HgMgO3Zn in P2/m, under uniaxial strain of -1% in the [001] direction / DFT (PBEsol) / strain energy Es: 0.338 meV/atom / uniaxial normal stress (compression negative): -0.876 GPa
PbCd2ZnSe4 in Pm, +2.4% biaxial strain in the (001) plane / r2SCAN meta-GGA / strain energy Es: 4.971 meV/atom / average in-plane stress (tensile positive): 1.100 GPa
ordered Sn0.5Si0.125Ge0.375 in Cm, under uniaxial strain of -0.5% in the [001] direction / DFT (PBEsol) / strain energy Es: 0.129 meV/atom / uniaxial normal stress (compression negative): -0.358 GPa
Sn3GeSi in R3m, +3.6% shear strain between [1-100] and [0001] / DFT (PBEsol) / strain energy Es: 3.078 meV/atom / shear stress τ: 0.925 GPa
O12Pb3Sr4Zr in P-1, under biaxial strain of -1.6% in the (010) plane / r2SCAN meta-GGA / strain energy Es: 5.493 meV/atom / average in-plane stress (tensile positive): -3.871 GPa
ordered Cd0.5Hg0.25Zn0.25Se0.75S0.25 in Pmm2, under biaxial strain of +1.2% in the (001) plane / Stillinger-Weber (force field) / strain energy Es: 2.069 meV/atom / average in-plane stress (tensile positive): 1.056 GPa
KLi2F3 in Immm, +0.8% biaxial strain in the (010) plane / r2SCAN meta-GGA / strain energy Es: 0.405 meV/atom / average in-plane stress (tensile positive): 0.698 GPa
MoAs2 in C2/m, -1.6% biaxial strain in the (001) plane / PET-MAD-S 1.6 (machine-learned potential) / strain energy Es: 6.957 meV/atom / average in-plane stress (tensile positive): -4.214 GPa
O4SiZr in I4_1/amd, under biaxial strain of +2% in the (110) plane / r2SCAN meta-GGA / strain energy Es: 8.489 meV/atom / average in-plane stress (tensile positive): 6.349 GPa
AsIn4N2P in I-4, under biaxial strain of -1.5% in the (001) plane / optB88-vdW / strain energy Es: 2.948 meV/atom / average in-plane stress (tensile positive): -1.456 GPa
BaSr2ZnSi2O8 in P-3m1, -2.25% biaxial strain in the (11-20) plane / PET-OMat-S+D3(BJ) (machine-learned potential) / strain energy Es: 9.653 meV/atom / average in-plane stress (tensile positive): -5.387 GPa
2H-S2W, under uniaxial strain of -3% in the [1-100] direction / GFN1-xTB (tight binding) (remark: doubtful: it relaxed to a cell whose proportions differ from the given one's by over 8%) / strain energy Es: 10.11 meV/atom / uniaxial normal stress (compression negative): -6.493 GPa
HfS6Se4Sn4 in P3m1, under biaxial strain of +1.5% in the (0001) plane / rVV10 / strain energy Es: 4.123 meV/atom / average in-plane stress (tensile positive): 1.745 GPa
Al2Be2NP5Si2 in P1, under uniaxial strain of -3.6% in the [100] direction / r2SCAN meta-GGA / strain energy Es: 12.14 meV/atom / uniaxial normal stress (compression negative): -6.762 GPa
CuIr2Ta in I4/mmm, under biaxial strain of -1.6% in the (001) plane / PET-MAD-S 1.6 (machine-learned potential) / strain energy Es: 3.422 meV/atom / average in-plane stress (tensile positive): -2.336 GPa
CsF6NaSe in P312, under biaxial strain of +2% in the (0001) plane / PET-MAD-S 1.6 (machine-learned potential) / strain energy Es: 1.904 meV/atom / average in-plane stress (tensile positive): 0.741 GPa
LT-GePtTi, under biaxial strain of +0.8% in the (001) plane / PET-OMat-S (machine-learned potential) / strain energy Es: 1.156 meV/atom / average in-plane stress (tensile positive): 1.306 GPa
Ru4Al3In9 in P1, -1.2% biaxial strain in the (001) plane / r2SCAN meta-GGA / strain energy Es: 3.317 meV/atom / average in-plane stress (tensile positive): -2.142 GPa
CdZnSnSe4 in I-4, +2% biaxial strain in the (001) plane / PET-MAD-S 1.6 (machine-learned potential) / strain energy Es: 2.850 meV/atom / average in-plane stress (tensile positive): 0.804 GPa
6H-CSi in P6_3mc, under biaxial strain of +2.4% in the (0001) plane / WC / strain energy Es: 20.83 meV/atom / average in-plane stress (tensile positive): 12.92 GPa
wurtzite MgTe, under uniaxial strain of -3% in the [11-20] direction / DFT (PBEsol) / strain energy Es: 3.162 meV/atom / uniaxial normal stress (compression negative): -1.026 GPa
Cs2Cu2Cl2IBr in Amm2, +1.5% uniaxial strain along [001] / r2SCAN meta-GGA / strain energy Es: 0.331 meV/atom / uniaxial normal stress (compression negative): 0.222 GPa
Ag2CdSe4Sn in I-42m, under biaxial strain of +4.5% in the (110) plane / B1WC / strain energy Es: 27.43 meV/atom / average in-plane stress (tensile positive): 3.422 GPa
NTi2Zn in P6_3/mmc, under uniaxial strain of -1.2% in the [1-100] direction / MACE-MPA-0 (machine-learned potential) / strain energy Es: 1.264 meV/atom / uniaxial normal stress (compression negative): -2.499 GPa
Cd4Hg2S4SeTe in P1, under biaxial strain of +4.5% in the (001) plane / Stillinger-Weber (force field) / strain energy Es: 35.88 meV/atom / average in-plane stress (tensile positive): 4.573 GPa
ordered K1.5Rb0.5GeAs2 in Cm, under uniaxial strain of +2% in the [100] direction / r2SCAN meta-GGA / strain energy Es: 1.210 meV/atom / uniaxial normal stress (compression negative): 0.609 GPa
AsBiCa2K2 in P4mm, under biaxial strain of -0.75% in the (001) plane / r2SCAN meta-GGA / strain energy Es: 0.446 meV/atom / average in-plane stress (tensile positive): -0.265 GPa
ordered Hf0.2Ti0.8S2 in C2/m, under biaxial strain of -0.8% in the (001) plane / r2SCAN+rVV10 / strain energy Es: 0.923 meV/atom / average in-plane stress (tensile positive): -0.933 GPa
Ge2MgSrZn2 in P-3m1, biaxially strained by -2.4% in the (0001) plane, cell otherwise fixed / PET-MAD-S 1.6 (machine-learned potential) / strain energy Es: 13.29 meV/atom / average in-plane stress (tensile positive): -4.573 GPa
wurtzite CdTe in P63mc, +4.5% shear strain between [11-20] and [1-100] / AM05 / strain energy Es: 3.042 meV/atom / shear stress τ: 0.617 GPa
BeZnS2 in P-4m2, +3% uniaxial strain along [001] / optB88-vdW / strain energy Es: 4.061 meV/atom / uniaxial normal stress (compression negative): 2.675 GPa
ordered Ga0.2Al0.8P in I-4, under biaxial strain of +0.8% in the (001) plane / DFT (PBEsol) / strain energy Es: 0.997 meV/atom / average in-plane stress (tensile positive): 1.002 GPa